Simulation summary

[LAK] SnCdSe2 (space group P-4m2), in the unit cell of CdZnSe2: calculated VBM–CBM gap = 0.00 eV
[r2SCAN+rVV10] VMg4N4 (space group P-43m): calculated VBM–CBM gap = 0.00 eV